When Gd<sub>2</sub>In<sub>3</sub>Yb (P-3m1, no. 164) is calculated with HSE03 (remark: doubtful: it includes the strain energy of another functional's geometry), the mixing energy relative to YbIn and GdIn in the Pm-3m structure is 4.805 meV/atom.
We ran DFT (r2SCAN) on Yb2GdIn3 (P-3m1) (remark: doubtful: the cell and its end members may not have kept one structure) and found that its mixing energy relative to YbIn and GdIn in the Pm-3m structure is 2.620 meV/atom.